Computed values

orthorhombic Si4W3Zr (space group Cmc21, #36)
functional: rSCAN
density of states within about 0.4 eV of the Fermi level: 0.548 states/eV per atom

rhombohedral Al2NbRu4Ti (space group R-3m, #166)
functional: r²SCAN
density of states within about 0.2 eV of the Fermi level: 0.534 states/eV per atom

hexagonal silicon(IV) oxide (SiO2) (space group P6222, #180), [1-100] axis strained uniaxially by +1.5%
functional: r²SCAN
remark: doubtful
hole mass (harmonic mean over directions): 2.457 m_e

PbFCl-type yttrium oxide chloride
functional: GGA-PBEsol
elastic constant C33: 94.87 GPa
elastic constant C44: 30.10 GPa
Poisson's ratio (Hill average): 0.304
longitudinal speed of sound in a polycrystal: 5.409 km/s
transverse speed of sound in a polycrystal: 2.869 km/s
elastic Debye temperature: 376.1 K

orthorhombic ordered Na0.5Li0.5BiO3 (space group Cmmm, #65)
functional: GGA-PBEsol
calculated band gap: 0.00 eV

tetragonal MoO9W2 (space group P4/mmm, #123)
functional: RPBE
energy of formation: -2.04 eV/atom

hexagonal dinickel germanide (Ni2Ge) (space group P63/mmc, #194), using the Ni2Si cell parameters
functional: revPBE
calculated band gap: 0.00 eV

Pb2ZrTiO6 (space group P4/mmm)
functional: mBJ
remark: doubtful
mean electron mass: 1.04 m_e

rhombohedral Ta3V8W (space group R3m, #160), -2.4% isotropic strain within the (0001) plane
functional: GGA-PBE
lattice constant a: 4.897 Å
lattice constant c: 25.26 Å
density: 10.77 g/cm³
mean distance to the nearest neighbour: 2.603 Å
shortest distance from V to its first shell of neighbours: 2.445 Å
longest distance from V to its first shell of neighbours: 2.557 Å

In4SiO8 (space group C2/m), at 1.5 GPa
functional: rev-vdW-DF2
remark: doubtful
hole mass (harmonic mean over directions): 3.523 m_e

tetragonal Al2MnReSn2 (space group P-4m2, #115)
functional: GGA-PBEsol
density of states within about 0.2 eV of the Fermi level: 0.353 states/eV per atom
spin polarisation near the Fermi level: -31.05 %
largest spin moment on one atom: 2.646 μB

LiBr (space group P63/mmc), -3% biaxial strain in the (10-10) plane, other dimensions held
functional: PET-OMAD-S+D3(BJ) (machine-learned potential)
energy relative to the unstrained cell: 8.718 meV/atom
mean in-plane stress, positive in tension: -2.825 GPa

trigonal O4SnZn3 (space group P3m1, #156)
functional: GGA-PBE
volume: 13.9 Å³/atom

hexagonal Cu6PtRh (space group P-6m2, #187), +2% isotropic strain within the (10-10) plane
functional: GGA-PBE
calculated band gap: 0.00 eV

Au2FeS4Si, two-dimensional (2D) nanosheet
functional: r²SCAN
electron affinity: 4.45 eV

cubic KLaMgO6W (space group F-43m, #216)
functional: GGA-PBE
remark: doubtful
hole mass (harmonic mean over directions): 1.544 m_e

MgCu2 (space group I4/mmm), +1.5% uniaxial strain along [100]
functional: PW91
density of states within about 0.2 eV of the Fermi level: 0.324 states/eV per atom
mean Fermi velocity: 10.35 10⁵ m/s

FeCoB2 (space group P21/m)
functional: vdW-DF-C09
net moment: 0.00 μB/atom

rhombohedral GaO8Sc3Zn2 (space group R-3m, #166)
functional: MACE-MPA-0 (machine-learned potential)
shear modulus (Hill average): 70.01 GPa
Young's modulus (Hill average): 183.6 GPa
elastic constant C11: 273.4 GPa
elastic constant C12: 118.0 GPa
elastic constant C13: 102.7 GPa
elastic constant C33: 267.2 GPa

rhombohedral nickel phosphorus triselenide (NiPSe3) (space group R3, #146), -0.75% isotropic strain within the (0001) plane
functional: TASK
largest spin moment on one atom: 1.381 μB

TiTe2, sheet
functional: GGA-PBE
density of states within about 0.2 eV of the Fermi level: 0.480 states/eV per atom
mean in-plane Young's modulus of the sheet: 41.01 N/m

fluorite iridium(IV) oxide (space group Fm-3m, #225)
functional: optB88-vdW
energy of formation: -0.80 eV/atom
lab value: IrO2 (P42/mnm): formation enthalpy = -242.7 kJ/mol (298.15 K)

monoclinic GeN4Si2 (space group P21/m, #11), (001)-plane biaxial strain: +1.6%, cell clamped out of plane
functional: GFN1-xTB (tight binding)
calculated smallest direct gap: 3.541 eV

high-temperature clinoenstatite (MgSiO3) (space group C2/c)
functional: PET-OMat-S+D3(BJ) (machine-learned potential)
energy relative to the C2/m structure: -202.0 meV/atom